First-principles data

åkermanite (dicalcium magnesium disilicate), (001) surface, top layer half a layer of Ca, then 2 O
functional: DFT (r2SCAN)
outer atoms move out from slab middle (Ca): -0.53 Å